We ran r2SCAN+U on ordered Sr$_{1.875}$Ca$_{0.125}$CoNbO$_6$ (space group Cm, no. 8) and found that its enthalpy of formation is -2.80 eV atom⁻¹.